Task: estimate the r2SCAN on HSE06 geometries result for a Pd dopant on an Al site (Pd$_{\mathrm{Al}}$) in α-aluminum oxide (R$\bar{3}$c) (charge -1, spin 1, about C3 symmetry, nucleus: O with 3 Al at 1.81 to 1.95 Å and 1 Pd at 2.18 Å, 2.18 Å from the atom with the most spin, mean of 6 alike).
Answer: ¹⁷O quadrupole coupling constant 2.07 MHz and spin density integrated over the atom's Voronoi cell 0.102 electrons